DFT results

| Formula | System | Functional | Remark | Result |
|---|---|---|---|---|
| amorphous Si28B24N54C8H10 cell representing SiBCN with 8 at.% H | one CO molecule, migration bottleneck in a single cell, within a ring of 8 Si, 3 B and 11 N, nearest atom of the unperturbed glass 2 Å from the center, O–H the shortest contact at 2.20 Å | transition-state theory on r²SCAN+rVV10 | not checked against measurements; the glass is a bond-switching model; may hold only below about 10^4 Pa; for the intact gas, which may also react with the glass; uncertain by an order of magnitude or more; a real film may be far more permeable | log10 permeability coefficient (mol m⁻¹ s⁻¹ Pa⁻¹) for that cell at 25 °C, dilute gas -33.1 |
| the reaction Mo(N(CH3)2)4(g) + 4 H2O2(g) → Mo(s) + 8 CO(g) + 16 H2(g) + 2 N2(g) | - | ωB97M(2) with measured sublimation enthalpies | the same calculation in ωB97M-V missed its lab check | change in enthalpy on reaction, ΔH, at 298 K -4.42 eV |
| Al/Ni-terminated NiAl(110) with one Ni atom 2.1 Å below the surface replaced by Br | - | r²SCAN+rVV10 on rescaled rev-vdW-DF2 geometries | the same calculation in rev-vdW-DF2 missed its lab check on pure metals; metastable, as a structure with a displaced host atom lies over 1 eV lower | E_sub (Br from HBr(g) − ½ H2(g), Ni to FM bulk Ni) 4.56 eV; segregation energy relative to the equivalent site 4.2 Å below the surface (negative if this site is favored) -0.90 eV |
| O vacancy binding two H atoms in amorphous In-Ga-Zn-O (In:Ga:Zn = 1:1:4) | mean of the values at the individual sites | r2SCAN meta-GGA | a learned potential made the glass; not checked against measurements; the RPA puts such levels lower in energy | E_CBM - E(2+/0) -0.61 eV; depth of the ε(+2/0) transition level below the CBM, after any downhill hop at each charge -0.54 eV |